At the rVV10 level, ordered PdSe0.5S1.5 (space group Pc) shows a ΔEf of -0.34 eV/atom.
According to DFT (LDA), a Ti2Ta2Zn(100) slab (space group Fmmm) (6.9 Å film) has a near-Fermi-level density of states (DOS, window half-width ≈ 0.2 eV) of 1.425 states/eV per atom.